Crystal; System; Functional; Remark; Total magnetisation (charge state -3) [Bohr magnetons]
monoclinic hafnium(IV) oxide; hydrogen–tungsten defect pair (H_i–W_Hf); HSE06; some electrons of W_Hf–H_i(-3) may be the host's own; 0